r²SCAN+rVV10 predicts that the etch step (*Si)SiH3 + *Si-H → *Si-*Si + SiH4(g) (SiH4 leaving, with a neighbour's H; once the site has reacted with 2 H2) on Si(110), with one H on each top Si atom (1.25 nm² cell) (remark: this method missed its lab check on barriers; a higher saddle may lie on the way; the saddle covers only part of the step) has a forward barrier height ΔE‡ of 1.52 eV. ωB97M-V//r²SCAN+rVV10 with a CCSD(T) cluster correction gives the reaction O-Si(OMe)3* + H2O → O-Si(OH)(OMe)2* + MeOH (co-reactant's ligand exchange; following O-H* + Si(OMe)4 → O-Si(OMe)3* + MeOH; the grafted Si is bonded to one O of the surface) on non-crystalline SiO2 with 4.1 surface OH per nm² (1.45 nm² simulation cell) (remark: r2SCAN+rVV10 missed its lab check on barriers; a higher saddle may lie on the way; one patch of a glass that a learned potential made) an activation energy from the adsorbed state of 1.18 eV, a TS energy vs. separated reactants of 0.75 eV and an Ea,rev (from adsorbed products) of 0.80 eV. HSE06-D3(BJ)//r²SCAN+rVV10 gives the etch step (*Ge)(*GeH)2GeF + HF(g) + H2O(g) → (*GeH)2GeF2 + *GeH + H2O(g) (HF breaking the Ge-Ge back bond, with H2O as the proton's relay) on H-covered Ge(110) with one adatom bound to each topmost Ge (lateral cell size: 1.36 nm²) (remark: r2SCAN+rVV10 missed its lab check on barriers; a higher saddle may lie on the way; a lower path may exist) an activation energy from the adsorbed state of 1.97 eV, an ETS (relative to separated reactants) of 1.08 eV and an Ea,rev (from adsorbed products) of 1.00 eV. r²SCAN+rVV10 predicts that the reaction O-H* + Nb(OEt)5 → O-Nb(OEt)4* + EtOH (first ligand exchange) on α-Al2O3(0001) hydroxylated to 15.3 bridging OH/nm² (computational cell spanning 1.37 nm^2) (remark: this method missed its lab check on barriers) has an activation energy from the adsorbed state of 0.58 eV, an energy of the transition state with respect to the infinitely separated reactants of -1.45 eV and an activation barrier for the reverse reaction, starting from the adsorbed products of 0.54 eV.